First-principles data

The reaction SiH2Cl2(g) → SiH2Cl* + Cl* (dissociative adsorption) at two neighbouring rebonded atoms at a step's foot (bare Ge and bare Ge) on otherwise H-covered Si(001)-2×1 with rebonded SB steps (4.73 nm² cell) was studied in transition-state theory on RPBE//r²SCAN+rVV10 (remark: r2SCAN+rVV10 missed its lab check on barriers), where its log10 of the rate of crossing the barrier in s⁻¹ (from the gas at 1 Torr, per free site, 400 °C) equals -1.8, its log10 of the rate of crossing the barrier in s⁻¹ (from the gas at 1 Torr, per free site, 600 °C) equals -1.0, its log10 of the rate of crossing the barrier in s⁻¹ (from the gas at 1 Torr, per free site, 800 °C) equals -0.5 and its log10 of the rate of crossing the barrier in s⁻¹ (from the gas at 1 Torr, per free site, 1000 °C) equals -0.1.
Within transition-state theory on HSE06-D3(BJ)//r²SCAN+rVV10 with a CCSD(T) cluster correction, the etch step (*Si)2(*SiH)Si(NH2) + HF(g) → (*Si)2(*SiH)SiF + NH3(g) (HF replacing NH2) on (2×1)-reconstructed Si(100) surface with one NH2/H pair on every dimer and all NH2 on the same side of the row (1.18 nm² cell) (remark: r2SCAN+rVV10 missed its lab check on barriers) is found to have a log10 of the rate of crossing the barrier in s⁻¹ (from the gas at 1 Torr, per free site, 25 °C) of 2.8, a log10 of the rate of crossing the barrier in s⁻¹ (from the gas at 1 Torr, per free site, 250 °C) of 2.5, a log10 of the rate of crossing the barrier in s⁻¹ (from the gas at 1 Torr, per free site, 600 °C) of 2.3, a log10 of the rate constant of crossing the barrier in s⁻¹ (from the adsorbed state, 25 °C) of 3.1, a log10 of the rate constant of crossing the barrier in s⁻¹ (from the adsorbed state, 250 °C) of 7.1 and a log10 of the rate constant of crossing the barrier in s⁻¹ (from the adsorbed state, 600 °C) of 9.2.
Within transition-state theory on RPBE//r²SCAN+rVV10, the reaction O-H* + SiH3(NSi2H6) → O-SiH2(NSi2H6)* + H2 (first ligand exchange) on amorphous SiO2 with 4.1 OH per nm² (1.45 nm² cell) (remark: r2SCAN+rVV10 missed its lab check on barriers; one patch of a glass that a learned potential made) is found to have a log10 of the rate of crossing the barrier in s⁻¹ (from the gas at 1 Torr, per free site, 100 °C) of -21.3, a log10 of the rate of crossing the barrier in s⁻¹ (from the gas at 1 Torr, per free site, 200 °C) of -16.9, a log10 of the rate of crossing the barrier in s⁻¹ (from the gas at 1 Torr, per free site, 300 °C) of -14.1 and a log10 of the rate of crossing the barrier in s⁻¹ (from the gas at 1 Torr, per free site, 400 °C) of -12.1.
The reaction Ga(CH3)3(g) + H* → Ga(CH3)2* + CH4(g) (exchange with a surface group; the molecule's C atom bonds to the surface group's H atom, and the rest of the molecule stays on the surface) at a surface N adatom on H-covered AlN(0001) with a 2×2 N-adatom reconstruction (1.00 nm² cell) was studied in transition-state theory on HSE06-D3(BJ)//r²SCAN+rVV10 (remark: not checked against measurements; a higher saddle may lie on the way), where its log10 of the rate of crossing the barrier in s⁻¹ (from the gas at 1 Torr, per free site, 1100 °C) equals -0.8, its log10 of the rate of crossing the barrier in s⁻¹ (from the gas at 1 Torr, per free site, 1350 °C) equals -0.5, its log10 of the rate of crossing the barrier in s⁻¹ (from the gas at 1 Torr, per free site, 1600 °C) equals -0.2, its log10 of the rate constant of crossing the barrier in s⁻¹ (from the adsorbed state, 1100 °C) equals 7.1, its log10 of the rate constant of crossing the barrier in s⁻¹ (from the adsorbed state, 1350 °C) equals 8.0 and its log10 of the rate constant of crossing the barrier in s⁻¹ (from the adsorbed state, 1600 °C) equals 8.6.
Within transition-state theory on rev-vdW-DF2//r²SCAN+rVV10, the reaction PH3(g) → PH2* + H* (dissociative adsorption) at the two atoms of one dimer (bare As and bare As) on bare GaAs (001) slab with a c(4×4)β surface reconstruction (the dimer is the middle one of its block, 1.28 nm² cell) (remark: r2SCAN+rVV10 missed its lab check on barriers) is found to have a log10 of the rate of crossing the barrier in s⁻¹ (from the gas at 1 Torr, per free site, 400 °C) of -9.0, a log10 of the rate of crossing the barrier in s⁻¹ (from the gas at 1 Torr, per free site, 550 °C) of -6.8, a log10 of the rate of crossing the barrier in s⁻¹ (from the gas at 1 Torr, per free site, 700 °C) of -5.2, a log10 of the rate constant of crossing the barrier in s⁻¹ (from the adsorbed state, 400 °C) of -1.3 and a log10 of the rate constant of crossing the barrier in s⁻¹ (from the adsorbed state, 550 °C) of 1.1.
The etch step (*N)2(*NH)SiF + HF(g) → (*N)2SiF2···*NH2 (HF adding across the Si-N back bond (to *NH); biaxially strained by -4%) on β-phase Si3N4 (0001) surface functionalized with NH2 at 6.0 groups/nm² and NH at 6.0 groups/nm² (1.38 nm² cell) was studied in transition-state theory on HSE06-D3(BJ)//r²SCAN+rVV10 (remark: r2SCAN+rVV10 missed its lab check on barriers; a lower path may exist), where its log10 of the rate of crossing the barrier in s⁻¹ (from the gas at 1 Torr, per free site, 25 °C) equals -15.9, its log10 of the rate of crossing the barrier in s⁻¹ (from the gas at 1 Torr, per free site, 250 °C) equals -8.1, its log10 of the rate of crossing the barrier in s⁻¹ (from the gas at 1 Torr, per free site, 600 °C) equals -3.9, its log10 of the rate constant of crossing the barrier in s⁻¹ (from the adsorbed state, 25 °C) equals -13.3, its log10 of the rate constant of crossing the barrier in s⁻¹ (from the adsorbed state, 250 °C) equals -2.6 and its log10 of the rate constant of crossing the barrier in s⁻¹ (from the adsorbed state, 600 °C) equals 3.1.